Relaxed structures from a DFT study of these cases:
- C on O's site with added H near the interface of amorphous Al2O3 on amorphous InGaZn4O7
- C on O's site near the interface of amorphous Al2O3 on amorphous InGaZn4O7

They can include metastable forms and reference structures, such as a clean host or a free molecule. Learned potentials proposed many of the starting structures, and made any amorphous part.

A periodic cell (Al52CGa11HIn11O154Zn44, charge +6, net moment 1 μB), relaxed in HSE06:
274
Lattice="11 0 0 0 11 0 0 0 25.5228" pbc="T T T"
Al 3.669 1.357 0.053
Zn 3.631 4.415 0.113
Zn 0.59 1.354 0.195
O 5.588 3.944 0.182
O 8.596 7.787 0.187
Al 10.697 4.617 0.385
Zn 2.276 6.969 0.396
Zn 10.547 7.923 0.411
Zn 5.15 8.666 0.387
Ga 6.699 0.512 0.511
O 7.041 9.741 0.596
In 7.611 5.852 0.67
O 3.259 8.843 0.794
Zn 8.675 2.304 1.417
O 6.072 7.22 1.448
O 3.042 5.629 1.483
O 4.036 1.835 1.722
O 10.475 1.56 1.85
O 6.948 1.351 2.127
O 7.816 3.997 2.06
O 0.936 7.607 2.129
In 7.788 8.48 2.137
In 5.782 3.18 2.22
O 10.876 4.498 2.183
Zn 4.523 6.536 2.39
Zn 1.405 5.699 2.592
O 8.735 6.625 2.596
Zn 2.438 8.894 2.614
Zn 10.706 10.893 2.777
O 9.561 9.357 3.041
O 1.729 10.695 3.028
Ga 3.139 0.953 3.07
Zn 0.382 2.781 3.178
O 4.917 4.85 3.304
Zn 10.498 7.66 3.47
In 8.995 4.819 3.613
O 3.867 7.916 3.663
O 7.025 9.587 3.721
Zn 6.364 0.57 3.825
O 2.225 2.41 3.85
O 4.433 10.935 3.911
O 5.522 2.452 4.284
O 1.993 5.444 4.491
Zn 5.345 8.944 4.476
In 3.493 3.857 4.603
O 10.229 3.384 4.726
Ga 8.7 10.009 4.695
O 10.334 0.15 4.824
Zn 5.865 5.668 4.753
O 0.996 8.427 4.862
Zn 2.636 7.292 5.042
Zn 1.164 10.394 4.979
O 9.944 6.376 5.082
O 7.635 4.948 5.29
O 7.722 0.438 5.469
O 6.395 7.302 5.55
In 0.387 4.839 5.748
Zn 4.334 0.384 5.775
Zn 9.445 1.588 5.911
Ga 8.177 6.837 5.922
In 6.501 3.092 5.971
O 8.896 8.685 6.024
O 4.816 4.514 6.085
O 2.438 0.158 6.256
O 5.257 9.678 6.355
In 10.816 8.029 6.518
O 1.754 3.563 6.709
Zn 1.488 1.652 6.946
O 3.285 7.631 6.855
O 5.432 1.435 7.051
O 8.148 2.597 7.148
Zn 5.257 7.907 7.111
Zn 6.724 10.758 7.066
O 0.439 6.195 7.422
Zn 2.834 9.535 7.414
O 10.68 1.393 7.6
O 8.511 6.775 7.835
O 0.912 9.151 7.827
Zn 4.593 5.16 7.856
Zn 2.127 6.9 8.214
Zn 4.131 1.1 8.505
Zn 6.919 2.103 8.591
Zn 9.721 2.789 8.587
Ga 1.896 3.786 8.561
O 5.72 6.731 8.596
Zn 0.136 10.753 8.56
O 5.848 3.911 8.739
Zn 7.206 5.388 8.655
O 2.498 2.076 8.927
O 3 5.198 8.914
Zn 10.161 5.664 8.879
O 3.872 10.207 8.925
O 7.114 10.249 9.021
In 8.316 8.431 9.095
O 8.69 4.419 9.347
O 0.306 4.024 9.438
O 9.614 9.95 9.621
O 5.531 1.505 9.893
O 8.494 1.903 10.01
O 2.381 7.502 10.059
O 1.264 10.884 10.25
O 10.243 6.991 10.329
Ga 5.231 3.247 10.392
Zn 5.637 7.327 10.43
Zn 5.457 10.554 10.436
Ga 8.325 0.112 10.455
In 2.856 9.488 10.63
Zn 3.275 5.624 10.853
O 7.546 7.763 10.949
In 2.174 1.62 11.043
Ga 8.312 3.527 11
O 3.542 3.505 11.099
Ga 0.872 7.218 11.061
Zn 10.846 9.983 11.206
O 4.801 8.837 11.286
O 6.591 3.9 11.414
Zn 0.202 4.297 11.457
O 3.654 0.182 11.694
Zn 8.956 6.661 11.832
O 6.958 10.839 11.842
O 0.41 2.434 11.909
O 4.867 6.147 11.878
O 9.353 4.733 11.987
O 1.529 5.741 12.04
O 9.474 10.971 12.031
O 0.931 8.711 12.087
Zn 7.496 9.081 12.568
Ga 10.078 1.495 12.811
Zn 6.266 5.177 12.826
O 8.392 2.345 12.938
Zn 3.543 3.596 13.002
Zn 4.735 7.839 12.998
Ga 7.166 1.003 13.335
Al 3.865 0.512 13.399
O 2.699 1.82 13.378
O 9.016 8.024 13.405
O 5.38 1.528 13.746
Al 1.981 6.182 13.793
Zn 10.921 8.518 13.781
O 5.301 3.789 13.893
Zn 8.898 4.217 13.918
O 3.077 7.567 13.928
O 7.626 5.693 14.086
Zn 1.162 2.584 14.227
O 6.375 8.271 14.164
O 10.907 1.063 14.338
O 2.682 4.66 14.282
O 4.142 10.048 14.43
O 10.668 3.889 14.466
O 0.523 6.83 14.524
C 5.318 2.68 14.585
Al 7.917 7.336 14.68
O 7.204 10.702 14.679
O 1.213 9.643 14.82
Al 2.806 8.927 15.044
H 5.316 5.128 15.284
Al 5.786 9.727 15.325
O 4.3 2.593 15.495
Al 0.194 10.877 15.557
O 8.074 1.931 15.893
O 9.582 10.152 15.954
Al 8.15 0.245 16.112
Al 3.078 4.381 16.066
O 4.862 5.195 16.132
O 1.623 3.242 16.201
Al 10.967 4.008 16.153
Al 0.645 6.76 16.268
O 8.687 7.42 16.338
O 2.212 5.975 16.356
O 5.299 0.064 16.597
O 3.108 8.4 16.706
O 10.467 5.582 16.776
O 6.346 8.847 16.791
Al 4.722 1.654 16.941
O 0.747 0.54 17.001
O 7.576 4.514 17.103
Al 9.645 8.801 17.092
O 0.351 8.237 17.19
Al 8.325 2.819 17.346
O 10.104 3.073 17.272
Al 3.493 6.632 17.441
Al 1.539 1.949 17.464
Al 8.831 5.727 17.545
Al 5.802 4.618 17.667
O 7.68 0.013 17.818
O 3.227 1.562 17.817
O 5.781 2.762 17.823
O 3.503 4.566 17.935
Al 6.485 7.749 18.144
Al 6.038 10.394 18.084
Al 1.884 8.764 18.192
O 5.2 6.502 18.281
O 7.809 6.72 18.735
O 9.396 9.47 18.709
O 2.565 7.226 18.777
O 1.17 2.936 18.866
O 2.45 10.264 18.921
O 8.813 2.046 18.964
Al 10.308 3.178 19.131
O 9.376 4.756 19.088
Al 8.913 0.259 19.235
O 5.798 9.004 19.194
O 5.23 0.588 19.344
Al 3.38 0.72 19.404
Al 2.561 4.049 19.389
O 6.074 4.481 19.542
Al 5.505 2.76 19.607
O 0.84 8.697 19.882
O 3.75 2.802 20.107
O 1.305 5.211 20.056
Al 5.24 5.899 20.106
Al 10.13 8.728 20.098
Al 8.596 5.833 20.181
O 10.681 0.35 20.255
Al 2.259 6.793 20.439
Al 1.261 10.348 20.43
O 9.684 7.133 20.52
O 7.797 10.921 20.598
O 3.667 5.526 20.691
Al 4.988 8.691 20.723
O 2.439 0.602 20.912
O 10.647 3.082 20.937
Al 6.197 0.481 21.087
O 5.891 7.17 21.143
O 3.31 8.299 21.069
O 5.87 2.205 21.23
Al 0.716 4.376 21.484
Al 10.797 1.49 21.715
O 9.583 9.277 21.685
O 5.248 10.105 21.672
Al 4.168 2.68 21.954
O 8.459 5.655 21.956
O 2.309 3.742 22.15
O 1.862 6.588 22.175
Al 9.138 7.438 22.214
Al 8.48 10.574 22.259
O 0.96 10.154 22.371
O 9.279 1.206 22.546
Al 3.358 5.339 22.63
Al 2.344 0.378 22.7
Al 3.001 8.082 22.832
O 6.863 0.414 22.949
O 3.967 1.183 22.893
O 4.764 4.127 22.859
O 1.065 1.68 23.035
O 10.837 4.859 22.965
O 7.682 7.992 22.986
Al 6.042 7.246 23.115
O 4.273 6.859 23.185
Al 8.994 4.678 23.334
O 10.498 7.569 23.331
O 7.619 3.465 23.371
Al 10.67 9.393 23.438
Al 5.049 10.596 23.44
O 3.273 9.85 23.524
Al 7.941 1.749 23.553
Al 0.843 6.373 23.705
Al 1.682 3.302 23.88
O 8.994 10.009 23.923
Al 6.106 4.255 24.018
O 5.803 8.905 24.083
O 2.32 5.13 24.162
O 6.626 5.913 24.193
O 1.954 7.878 24.256
Al 7.746 8.922 24.567
O 3.063 2.779 24.844
O 5.096 0.409 25.117
O 9.113 4.802 25.12
O 0.342 9.583 25.135
Al 2.162 9.586 25.057
O 0.424 3.206 25.176
O 8.019 1.532 25.267
O 2.22 0.345 25.489
O 0.373 6.174 25.468

A periodic cell (Al52CGa11HIn11O154Zn44, charge +5), relaxed in HSE06:
274
Lattice="11 0 0 0 11 0 0 0 25.5228" pbc="T T T"
Al 3.617 1.381 0.017
Zn 3.577 4.4 0.115
Zn 0.532 1.354 0.191
O 5.525 3.907 0.177
O 8.571 7.794 0.198
Al 10.659 4.625 0.383
Zn 2.222 6.977 0.374
Zn 5.086 8.696 0.394
Ga 6.642 0.519 0.511
Zn 10.512 7.938 0.499
O 6.989 9.748 0.583
In 7.577 5.852 0.691
O 3.19 8.856 0.774
Zn 8.624 2.31 1.408
O 6.014 7.233 1.403
O 2.985 5.631 1.454
O 3.955 1.889 1.676
O 10.421 1.564 1.825
O 6.885 1.368 2.114
O 7.776 3.99 2.053
O 0.869 7.613 2.098
In 7.729 8.464 2.128
In 5.741 3.195 2.243
O 10.837 4.507 2.166
Zn 4.48 6.534 2.355
Zn 1.357 5.712 2.585
O 8.651 6.601 2.584
Zn 2.376 8.891 2.618
Zn 10.667 10.893 2.748
Ga 3.06 0.972 3.008
O 9.527 9.343 2.971
O 1.668 10.699 2.986
Zn 0.33 2.79 3.154
O 4.919 4.884 3.273
Zn 10.483 7.677 3.508
In 8.939 4.811 3.625
O 3.803 7.899 3.612
O 6.957 9.565 3.68
Zn 6.315 0.598 3.818
O 2.172 2.432 3.804
O 4.39 10.987 3.799
O 5.478 2.505 4.336
O 1.956 5.448 4.45
Zn 5.253 8.951 4.423
In 3.468 3.868 4.538
Ga 8.661 9.992 4.622
O 10.191 3.378 4.698
O 10.287 0.143 4.77
Zn 5.785 5.74 4.802
O 0.997 8.399 4.826
O 9.963 6.339 5.037
Zn 1.103 10.368 4.98
Zn 2.662 7.264 5.075
O 7.59 4.999 5.291
O 7.663 0.408 5.357
O 6.388 7.37 5.575
Zn 4.247 0.505 5.659
In 0.377 4.819 5.714
Zn 9.404 1.557 5.862
Ga 8.166 6.867 5.871
O 8.949 8.649 5.88
O 4.636 4.655 6.018
In 6.415 3.194 6.093
O 2.388 0.195 6.178
O 4.958 9.706 6.201
In 10.827 7.965 6.51
O 1.721 3.565 6.709
Zn 6.58 10.714 6.834
Zn 1.467 1.654 6.919
O 3.337 7.598 6.86
O 5.38 1.405 7.003
O 8.179 2.465 7.114
Zn 5.387 8.065 7.219
Zn 2.912 9.54 7.296
O 0.52 6.147 7.419
O 10.678 1.392 7.56
O 0.915 9.2 7.688
O 8.646 6.79 7.757
Zn 4.633 5.133 7.879
O 6.139 3.922 8.124
Zn 2.237 6.852 8.216
Zn 7.302 5.418 8.421
O 6.718 9.518 8.365
Zn 4.161 1.167 8.504
Zn 9.679 2.773 8.494
Ga 1.9 3.802 8.536
Zn 0.053 10.713 8.453
Zn 6.906 2.2 8.623
O 5.736 6.671 8.587
O 2.511 2.096 8.905
Zn 10.255 5.663 8.887
O 3.858 10.26 8.887
O 3.076 5.111 9.029
In 8.26 8.386 9.085
O 8.748 4.454 9.271
O 0.363 3.972 9.516
O 9.478 10.012 9.578
O 5.649 1.345 9.841
Zn 5.649 10.196 9.948
O 2.417 7.587 9.967
O 8.57 1.967 10.067
O 1.165 10.859 10.107
O 10.388 6.954 10.349
Zn 5.61 7.239 10.4
In 2.859 9.534 10.581
Ga 8.514 0.241 10.663
In 2.011 1.593 10.896
Ga 8.326 3.645 10.894
Zn 3.502 5.19 10.943
O 7.566 7.556 10.902
Ga 1.046 7.157 11.049
Zn 10.847 9.908 11.129
O 4.78 8.81 11.222
Ga 5.416 2.323 11.344
O 7.064 10.425 11.287
O 3.692 3.171 11.374
O 6.587 3.764 11.408
Zn 0.288 4.267 11.501
O 3.268 0.2 11.801
Zn 9.066 6.678 11.786
O 9.417 4.722 11.943
O 4.917 6.102 11.911
O 1.695 5.673 12.037
O 0.972 8.688 12.045
O 9.643 0.029 12.113
O 0.522 2.427 12.141
Zn 7.525 9.056 12.472
Zn 6.365 5.179 12.755
Zn 4.79 7.868 12.93
O 5.51 1.379 12.965
Ga 10.005 1.554 13.004
O 8.38 2.443 13.217
Zn 3.573 3.368 13.258
Al 3.982 0.491 13.353
O 9.104 8.058 13.356
Zn 0.016 8.518 13.735
Al 2.11 6.163 13.78
Zn 9.022 4.305 13.874
O 3.16 7.58 13.903
O 7.713 5.736 14.043
O 2.979 1.719 14.056
O 6.487 8.322 14.149
Zn 1.237 2.462 14.228
O 5.41 4.051 14.165
Ga 6.977 1.717 14.27
O 2.811 4.662 14.359
O 4.259 10.036 14.401
O 10.882 1.099 14.496
O 10.77 3.896 14.459
O 0.611 6.804 14.469
Al 8.018 7.376 14.621
O 7.16 10.852 14.736
O 1.284 9.647 14.817
C 5.554 3.084 14.95
Al 2.901 8.956 14.988
Al 5.836 9.773 15.277
H 5.552 5.6 15.586
Al 0.285 10.862 15.607
O 8.148 1.845 15.929
O 4.617 2.998 15.868
O 9.65 10.119 15.945
Al 8.211 0.132 16.147
Al 0.051 3.987 16.137
Al 3.043 4.376 16.147
Al 0.737 6.761 16.207
O 1.675 3.229 16.259
O 2.333 6.05 16.296
O 8.822 7.409 16.296
O 5.261 5.654 16.501
O 5.369 0.249 16.645
O 3.217 8.492 16.659
O 10.607 5.565 16.791
O 6.306 8.919 16.784
O 7.847 4.38 16.948
O 0.822 0.515 17.069
O 0.432 8.249 17.121
Al 9.736 8.782 17.074
Al 4.836 1.789 17.249
O 10.251 3.029 17.291
Al 8.507 2.749 17.354
Al 8.95 5.723 17.462
Al 1.551 1.971 17.55
Al 3.521 6.498 17.579
Al 6.328 4.865 17.795
O 7.75 10.993 17.849
O 3.243 1.572 17.93
Al 2.006 8.772 17.945
O 3.395 4.639 17.958
O 5.903 3.005 18.083
Al 6.301 7.757 18.086
Al 6.078 10.42 18.077
O 7.478 6.436 18.332
O 4.996 6.685 18.631
O 2.416 7.244 18.71
O 9.499 9.458 18.68
O 8.91 2.032 18.966
O 1.212 2.981 18.956
O 2.325 10.137 18.958
O 9.326 4.782 19.077
Al 10.366 3.228 19.163
O 5.877 9.043 19.22
Al 8.98 0.24 19.271
O 5.188 0.535 19.318
Al 3.351 0.544 19.394
Al 2.564 4.179 19.506
Al 5.583 3.069 19.816
O 6.375 4.75 19.837
O 1.172 5.287 20.078
Al 9.994 8.615 20.111
O 3.84 3.008 20.187
Al 8.245 5.632 20.174
O 0.719 8.463 20.178
O 10.67 0.304 20.282
Al 5.145 6.01 20.274
O 9.054 7.197 20.341
Al 1.98 6.994 20.405
Al 1.198 10.209 20.504
O 7.79 10.943 20.583
O 3.564 5.53 20.693
Al 4.971 8.728 20.715
O 2.416 0.52 20.894
Al 6.176 0.497 21.043
O 10.594 3.084 20.956
O 3.275 8.336 21.045
O 5.899 2.217 21.274
O 5.857 7.25 21.259
Al 0.648 4.393 21.495
O 5.2 10.152 21.647
Al 10.762 1.479 21.717
O 9.496 9.239 21.674
Al 4.108 2.709 21.992
O 8.443 5.572 21.967
O 2.244 3.756 22.128
O 1.812 6.618 22.171
Al 8.975 7.379 22.167
Al 8.44 10.57 22.258
O 0.909 10.136 22.4
O 9.239 1.207 22.544
Al 3.27 5.368 22.614
Al 2.305 0.373 22.698
O 4.72 4.165 22.848
Al 2.947 8.092 22.818
O 6.832 0.397 22.939
O 3.924 1.192 22.873
O 1.033 1.681 23.003
O 10.802 4.822 22.995
O 7.621 7.956 23.058
O 4.198 6.865 23.198
Al 5.96 7.272 23.187
O 10.416 7.513 23.215
O 7.563 3.451 23.391
Al 8.964 4.637 23.365
Al 10.605 9.329 23.426
Al 5.012 10.605 23.427
O 3.229 9.857 23.505
Al 7.892 1.735 23.555
Al 0.777 6.385 23.694
Al 1.611 3.324 23.864
O 8.955 9.999 23.911
Al 6.051 4.255 24.036
O 2.251 5.139 24.146
O 5.729 8.929 24.079
O 6.552 5.912 24.227
O 1.882 7.895 24.234
Al 7.718 8.926 24.591
O 3.02 2.793 24.776
Al 2.095 9.593 25.04
O 5.046 0.428 25.097
O 9.065 4.784 25.136
O 0.276 9.563 25.122
O 0.378 3.206 25.17
O 7.984 1.51 25.263
O 2.164 0.362 25.433
O 0.305 6.19 25.445

A periodic cell (Al52CGa11HIn11O154Zn44, charge +5), relaxed in HSE06:
274
Lattice="11 0 0 0 11 0 0 0 25.5228" pbc="T T T"
Al 3.631 1.382 0.005
Zn 3.563 4.398 0.046
Zn 0.557 1.367 0.15
O 5.515 3.903 0.165
O 8.567 7.774 0.216
Al 10.687 4.607 0.363
Zn 2.253 6.99 0.377
Zn 10.522 7.919 0.421
Zn 5.096 8.688 0.396
Ga 6.647 0.511 0.503
O 6.988 9.739 0.603
In 7.572 5.849 0.672
O 3.206 8.86 0.783
Zn 8.628 2.326 1.379
O 2.996 5.612 1.431
O 6.031 7.225 1.43
O 3.949 1.902 1.671
O 10.429 1.571 1.805
O 7.768 4.002 2.046
O 6.882 1.377 2.108
O 0.877 7.605 2.096
In 7.734 8.462 2.138
In 5.732 3.195 2.212
O 10.845 4.491 2.155
Zn 4.477 6.524 2.336
Zn 1.362 5.704 2.553
O 8.689 6.621 2.631
Zn 2.365 8.888 2.601
Zn 10.654 10.898 2.722
Ga 3.057 0.969 2.987
O 9.523 9.355 2.996
O 1.664 10.701 2.978
Zn 0.334 2.781 3.139
O 4.925 4.879 3.264
Zn 10.46 7.653 3.457
In 8.941 4.799 3.61
O 3.803 7.894 3.603
O 6.959 9.57 3.695
Zn 6.324 0.603 3.802
O 2.17 2.417 3.818
O 4.389 10.987 3.793
O 5.459 2.501 4.344
O 1.958 5.442 4.433
Zn 5.227 8.986 4.384
In 3.478 3.865 4.511
Ga 8.667 9.995 4.638
O 10.193 3.379 4.695
O 10.29 0.157 4.776
Zn 5.793 5.743 4.777
O 1.001 8.41 4.816
Zn 1.109 10.38 4.942
O 9.961 6.355 5.062
Zn 2.654 7.259 5.051
O 7.59 4.984 5.281
O 7.665 0.423 5.358
Zn 4.247 0.529 5.646
O 6.403 7.364 5.564
In 0.38 4.83 5.694
Zn 9.391 1.569 5.856
Ga 8.179 6.857 5.854
O 8.937 8.669 5.939
O 4.63 4.668 6.007
In 6.407 3.21 6.087
O 2.385 0.198 6.173
O 4.952 9.708 6.194
In 10.843 7.982 6.488
O 1.703 3.565 6.708
O 3.318 7.596 6.848
Zn 6.568 10.728 6.818
Zn 1.432 1.664 6.851
O 5.372 1.418 7.016
O 8.171 2.481 7.126
Zn 5.341 8.034 7.151
Zn 2.918 9.551 7.277
O 0.522 6.153 7.409
O 10.675 1.382 7.57
O 0.931 9.171 7.732
O 8.625 6.754 7.752
Zn 4.598 5.138 7.864
O 6.105 3.927 8.136
Zn 2.214 6.883 8.223
Zn 7.271 5.413 8.424
O 6.724 9.626 8.403
Zn 4.14 1.186 8.499
Zn 9.664 2.767 8.498
Ga 1.874 3.803 8.528
Zn 0.082 10.713 8.454
Zn 6.876 2.199 8.616
O 5.712 6.692 8.555
Zn 10.225 5.651 8.831
O 2.507 2.117 8.931
O 3.855 10.28 8.876
O 3.047 5.113 9.037
In 8.232 8.405 8.976
O 8.71 4.46 9.31
O 0.322 3.962 9.494
O 9.474 9.987 9.565
O 5.617 1.386 9.876
O 2.464 7.592 9.99
Zn 5.651 10.261 9.971
O 8.558 1.95 10.064
O 1.17 10.859 10.147
O 10.442 6.906 10.308
Zn 5.566 7.274 10.354
Ga 8.515 0.213 10.648
In 2.871 9.566 10.567
O 7.542 7.59 10.822
In 2.019 1.615 10.905
Ga 8.299 3.613 10.909
Zn 3.472 5.18 10.951
Ga 1.079 7.14 11.045
Zn 10.838 9.831 11.089
O 4.791 8.845 11.213
Ga 5.36 2.341 11.384
O 7.04 10.518 11.374
O 3.664 3.195 11.451
O 6.573 3.749 11.479
Zn 0.246 4.298 11.459
Zn 9.061 6.699 11.649
O 3.372 0.276 11.758
O 4.888 6.138 11.887
O 9.354 4.753 11.964
O 0.535 2.474 12.128
O 1.673 5.654 12.063
O 0.933 8.641 12.056
O 9.671 10.985 12.082
Zn 7.419 8.995 12.401
Zn 6.25 5.167 12.754
Ga 10.108 1.509 12.913
Zn 4.705 7.906 12.914
O 5.518 1.463 13.098
O 8.448 2.393 13.08
O 9.031 7.948 13.264
Al 3.955 0.528 13.376
Zn 3.46 3.329 13.355
Zn 10.939 8.449 13.739
Zn 9.047 4.251 13.833
Al 2.046 6.16 13.818
O 3.088 7.59 13.892
Ga 7.156 1.459 14.013
O 2.864 1.667 14.077
O 5.246 3.928 14.086
O 6.413 8.237 14.104
O 7.572 5.616 14.284
O 4.233 10.036 14.309
Zn 1.162 2.506 14.383
O 10.779 1.157 14.523
O 2.681 4.649 14.457
O 10.701 3.93 14.579
O 0.571 6.779 14.551
Al 7.998 7.443 14.618
O 1.163 9.692 14.678
O 7.197 10.714 14.659
Al 2.789 9.033 14.909
C 5.392 3.827 15.33
Al 5.739 9.852 15.317
H 5.724 7.125 15.537
Al 0.228 10.877 15.583
O 7.807 1.885 15.837
Al 6.816 5.071 15.847
O 4.474 3.179 15.993
O 9.602 10.206 15.993
Al 8.12 0.155 16.152
O 8.829 7.526 16.171
Al 10.803 3.906 16.29
Al 2.783 4.369 16.262
O 5.919 6.515 16.264
Al 0.697 6.749 16.3
O 1.477 3.2 16.355
O 2.367 6.128 16.404
O 5.365 0.265 16.573
O 3.131 8.813 16.566
O 6.332 8.983 16.739
O 8.03 4.437 16.839
O 0.892 0.481 17.009
O 10.6 5.544 16.959
O 0.387 8.294 17.103
Al 9.677 8.814 17.081
Al 4.896 1.794 17.295
O 9.978 2.873 17.357
Al 8.109 2.676 17.516
Al 1.554 1.912 17.637
O 7.711 0.032 17.849
Al 8.981 5.646 17.752
Al 3.376 6.317 17.897
Al 6.296 7.57 17.914
Al 1.98 8.891 17.86
O 3.279 1.585 17.951
O 3.239 4.544 18.022
Al 6.055 10.319 18.046
O 6.238 2.68 18.092
O 7.712 6.633 18.492
O 4.965 6.567 18.583
O 2.349 7.384 18.719
O 9.47 9.454 18.713
O 1.134 2.906 19.026
O 2.248 10.188 18.965
O 8.754 1.98 19.12
O 5.831 8.9 19.109
Al 10.227 3.093 19.227
O 9.261 4.673 19.227
Al 8.944 0.199 19.311
O 5.163 0.376 19.301
Al 3.366 0.504 19.395
Al 2.559 4.101 19.7
Al 5.831 3.14 19.765
O 6.502 4.742 20.122
O 1.156 5.339 20.053
Al 9.975 8.6 20.148
O 4.019 3.014 20.158
Al 8.158 5.655 20.249
Al 5.219 5.94 20.229
O 0.695 8.507 20.243
O 10.659 0.327 20.284
Al 1.907 7.077 20.415
O 9.229 7.101 20.465
Al 1.177 10.241 20.516
O 3.594 5.517 20.649
Al 4.982 8.666 20.646
O 7.78 10.807 20.604
O 2.438 0.534 20.893
Al 6.172 0.398 20.966
O 10.531 3.073 21.017
O 3.276 8.338 21.032
O 6.031 2.134 21.193
O 5.868 7.219 21.238
Al 0.547 4.452 21.447
O 5.237 10.064 21.636
Al 10.758 1.466 21.747
O 9.53 9.238 21.726
Al 4.377 2.625 21.915
O 2.168 3.818 21.984
O 8.4 5.601 22.069
O 1.816 6.644 22.163
Al 9.023 7.348 22.238
Al 8.417 10.518 22.295
O 0.912 10.188 22.418
Al 3.274 5.343 22.53
O 9.233 1.16 22.56
Al 2.352 0.388 22.68
O 4.011 1.166 22.821
O 4.734 4.114 22.825
Al 2.982 8.078 22.803
O 6.826 0.353 22.967
O 1.071 1.69 22.994
O 10.784 4.861 22.994
Al 5.975 7.257 23.146
O 7.631 7.976 23.055
O 4.213 6.83 23.168
O 10.441 7.534 23.305
O 7.56 3.429 23.411
Al 8.964 4.617 23.383
Al 10.612 9.357 23.427
Al 5.051 10.577 23.407
Al 7.882 1.708 23.547
O 3.248 9.863 23.497
Al 0.81 6.38 23.689
Al 1.638 3.318 23.777
Al 6.052 4.256 24.024
O 8.958 9.99 23.96
O 2.273 5.105 24.082
O 5.735 8.902 24.095
O 6.541 5.914 24.242
O 1.929 7.887 24.24
Al 7.711 8.911 24.601
O 3.032 2.768 24.725
Al 2.121 9.595 25.025
O 5.051 0.415 25.098
O 0.409 3.208 25.125
O 0.303 9.565 25.127
O 9.077 4.765 25.157
O 7.988 1.5 25.262
O 2.185 0.357 25.452
O 0.354 6.167 25.451
